Calculated properties

SevenNet-0 (machine-learned potential) predicts that a (110)-oriented AlCuRhSc surface (space group F-43m, No. 216) (film thickness 10.9 Å) has a γ_surf of 1.16 J m-2.
r2SCAN+rVV10 predicts that a (010)-oriented RhSbO4 surface (space group P21/c, No. 14) (film thickness 6.9 Å) has a γ_surf of 1.81 J m-2.
r2SCAN+SOC predicts that a (10-10)-oriented AuIr2La3Mg3 surface (space group P-62m, No. 189) (film thickness 13.1 Å) (remark: doubtful: it includes the strain energy of another functional's geometry) has a γ_surf of 0.94 J m-2.
rev-vdW-DF2 gives a (110)-oriented AgAu8Pd2 surface (space group C2/m, No. 12) (film thickness 7.8 Å) (remark: doubtful: it includes the strain energy of another functional's geometry) a γ_surf of 1.43 J m-2.
GGA-PBEsol gives a (11-20)-oriented ordered ScTe0.5Se0.5 surface (space group P63/mmc, No. 194) (film thickness 7.8 Å) a γ_surf of 0.97 J m-2.
GGA-PBEsol gives a (010)-oriented Al3Fe3Mn2 surface (space group Immm, No. 71) (film thickness 3.9 Å) (remark: doubtful) a γ_surf of 2.38 J m-2.
MS0 gives a (001)-oriented Sn2Mg surface (space group C2/m, No. 12) (film thickness 8.6 Å) (remark: doubtful: it includes the strain energy of another functional's geometry) a γ_surf of 0.37 J m-2.
GGA-PBEsol gives a (11-20)-oriented TlAcSe2 surface (space group R-3m, No. 166) (film thickness 6.8 Å) a γ_surf of 0.69 J m-2.
r2SCAN+D3(BJ)-ATM gives a (11-20)-oriented TiNa2TeO6 surface (space group R-3, No. 148) (film thickness 5.4 Å) a γ_surf of 1.09 J m-2.
optPBE-vdW predicts that a (11-20)-oriented NiAs-type IrSb surface (film thickness 10.0 Å) (remark: doubtful: it includes the strain energy of another functional's geometry) has a γ_surf of 1.13 J m-2.
GGA-PBEsol gives the (100) surface of Fe2Ni5 (space group C2/m) (10.0 Å film) a γ_surf of 2.64 J m-2.
DFT-LDA predicts that a (110)-oriented RhSrKH6 surface (space group F-43m, No. 216) (film thickness 10.8 Å) (remark: doubtful: it includes the strain energy of another functional's geometry) has a γ_surf of 0.51 J m-2.
DFT-LDA gives a (100)-oriented Sc5AsTe5 surface (space group C2/m, No. 12) (film thickness 6.0 Å) (remark: doubtful: it includes the strain energy of another functional's geometry) a γ_surf of 1.19 J m-2.
BEEF-vdW gives a (100)-oriented Pd2Pt5Mg surface (space group I4/mmm, No. 139) (film thickness 7.8 Å) (remark: doubtful: it includes the strain energy of another functional's geometry) a γ_surf of 1.74 J m-2.
HSE gives a (110)-oriented Rh5Ti4Mg surface (space group P4/mmm, No. 123) (film thickness 4.4 Å) (remark: doubtful: it includes the strain energy of another functional's geometry) a γ_surf of 1.72 J m-2.
r2SCAN+D3(BJ) predicts that a (11-20)-oriented Cd4BeSSe4 surface (space group R3m, No. 160) (film thickness 4.1 Å) (remark: doubtful: it includes the strain energy of another functional's geometry) has a γ_surf of 0.36 J m-2.
GGA-PBEsol gives a (100)-oriented In8Sr surface (space group I4/mmm, No. 139) (film thickness 14.7 Å) a γ_surf of 0.49 J m-2.
SevenNet-l3i5 (machine-learned potential) predicts that a (101)-oriented FeCr4Nb5 surface (space group P4/mmm, No. 123) (film thickness 9.0 Å) has a γ_surf of 2.34 J m-2.
r²SCAN predicts that a (010)-oriented Ga3BNAs3 surface (space group Cm, No. 8) (film thickness 7.3 Å) has a γ_surf of 0.31 J m-2.
PET-MAD-S 1.6+D3(BJ) (machine-learned potential) predicts that the (100) surface of Rb5Au3O2 (space group Pbam) (7.3 Å film) has a γ_surf of 0.42 J m-2.
optPBE-vdW predicts that the (100) surface of Ba2InO3F (space group P4/nmm) (8.3 Å film) (remark: doubtful: it includes the strain energy of another functional's geometry) has a γ_surf of 0.80 J m-2.
DFT-LDA predicts that a (010)-oriented Al2PdPt2Zr3Mg surface (space group Amm2, No. 38) (film thickness 6.2 Å) (remark: doubtful: it includes the strain energy of another functional's geometry) has a γ_surf of 2.41 J m-2.
PET-OMat-S (machine-learned potential) predicts that a (110)-oriented Fe3Ta2La surface (space group P4/mmm, No. 123) (film thickness 6.4 Å) has a γ_surf of 1.60 J m-2.
GGA-PBEsol predicts that a (010)-oriented GaBiSe3 surface (space group P21/m, No. 11) (film thickness 15.6 Å) (remark: doubtful: the cells may differ in a second way, such as a distortion that only some of them made, so their differences needn't come from the stated change) has a γ_surf of 0.19 J m-2.
SevenNet-l3i5 (machine-learned potential) gives a (010)-oriented CaCs2ClI3 surface (space group Immm, No. 71) (film thickness 9.1 Å) a γ_surf of 0.09 J m-2.
r²SCAN predicts that a (100)-oriented ordered Ba0.5Sr0.5Al surface (space group Cmcm, No. 63) (film thickness 9.0 Å) (remark: doubtful: it includes the strain energy of another functional's geometry) has a γ_surf of 0.68 J m-2.
r²SCAN predicts that a (0001)-oriented Mo6Ta surface (space group R-3m, No. 166) (film thickness 19.1 Å) has a γ_surf of 3.38 J m-2.
HSE gives the (11-20) surface of ZnInPS (space group R3m) (8.0 Å film) a γ_surf of 0.51 J m-2.
MACE-MPA-0 (machine-learned potential) predicts that a (101)-oriented Ru2LaSb2 surface (space group I4/mmm, No. 139) (film thickness 8.2 Å) has a γ_surf of 1.07 J m-2.
HISS predicts that the (110) surface of MgVRu2 (space group P4/mmm) (8.4 Å film) (remark: doubtful: it includes the strain energy of another functional's geometry) has a γ_surf of 2.66 J m-2.
r2SCAN+SOC gives a (0001)-oriented Au surface (space group R-3m, No. 166) (film thickness 21.4 Å) a γ_surf of 0.90 J m-2. As measured, Au (Fm-3m) has a mean surface energy of 1.41 J/m² (near melting point).
rVV10 predicts that a (11-20)-oriented KAsF6 surface (space group R-3m, No. 166) (film thickness 15.0 Å) (remark: doubtful: it includes the strain energy of another functional's geometry) has a γ_surf of 0.18 J m-2.